Computed values

DFT-PBEsol predicts that ordered AlP0.875As0.125 (No. 160) has a softest optical mode frequency at q = 0 (negative if unstable) of 45.51 cm^-1, an ε∞ (isotropic average) of 8.444, a lattice thermal conductivity at 300 K, averaged over x, y and z of 43.98 W/(m·K), a κL (⊥ c, 300 K) of 51.98 W/(m·K), a lattice thermal conductivity κL along c at 300 K of 28.00 W/(m·K) and an isotropic average of the lattice thermal conductivity tensor at 300 K in the absence of isotopic disorder of 43.98 W/(m·K).
MACE-MPA-0 (machine-learned potential) gives LaYMn2Co2Sb4 (No. 21) (remark: doubtful: it relaxed to a cell whose proportions differ from the given one's by over 8%) a bulk modulus of 79 GPa.
PET-OMat-S+D3(BJ) (machine-learned potential) predicts that ordered Cs0.5Rb0.5NaSe (No. 99) has an atomic volume of 32 Å³ per atom.
DFT-r2SCAN predicts that K2FeGeTe4 (No. 121) has a maximum local spin moment of 3.512 Bohr magnetons.
PET-OMat-S (machine-learned potential) gives BeAu2 (I4/mmm) an atomic volume of 15 Å³ per atom.
DFT-PBEsol predicts that MoPt (P-6m2) (on the lattice of MoRu) has an average DOS within approximately ±0.2 eV of the Fermi level of 0.707 states/eV per atom, an average electron speed at the Fermi level of 6.013 10⁵ m/s, an unscreened plasma energy averaged over polarisation directions of 7.343 eV, a basal-plane Drude plasma energy ħω_p of 7.507 eV, a Drude ħω_p (c-axis component) of 7.004 eV and a ⟨ρλ⟩ (orientational average) of 6.152 10⁻¹⁶ Ω m².
DFT-PBEsol predicts that YNi2GeSb (Fmm2) has an a-axis lattice constant of 5.799 Å, a b-axis length of 5.810 Å, a lattice parameter c of 10.24 Å, a mass per unit volume of 7.716 g/cm³, an average nearest-neighbor distance of 2.506 Å and an average distance from Sb to its 5 nearest neighbors of 2.513 Å.
DFT-r2SCAN gives Tl3SbS3 (No. 8) (cell parameters taken from In3SbS3) an average nearest-neighbor distance of 2.562 Å and an average distance from the Tl site to its 4 nearest neighbors of 2.651 Å.
PET-OMAD-S (machine-learned potential) predicts that indium gallium aluminum phosphide (In3GaAl2P6) (No. 25) has an E_f of -0.3 eV per atom.
MS-PBEl predicts that calcium mercury zinc sulfide (CaHg2ZnS4) (No. 156) has a hole conductivity effective mass (directional harmonic mean) of 0.439 m_e.
DFT-r2SCAN gives t-HfO2 (-3.6% (001) biaxial strain, out-of-plane dimension fixed) an average nearest-neighbor distance of 2.020 Å, a shortest O–neighbor distance in the first coordination shell of 2.020 Å and a longest O bond length in the first coordination shell of 2.020 Å.
HSE06+BSE predicts that rubidium lutetium ruthenium hydride (RbLuRuH6) (No. 216) (remark: doubtful) has a ground-state direct-exciton binding energy of 0.912 eV, a lowest bright exciton energy of 3.012 eV and a n(589 nm) with excitonic effects of 2.436.